DFT results

r2SCAN run on SrPd2As2 (I4/mmm, #139) finished: energy of formation = -0.84 eV/atom
HSE06 run on KBi5S8 (C2/m) finished: energy of formation = -0.45 eV/atom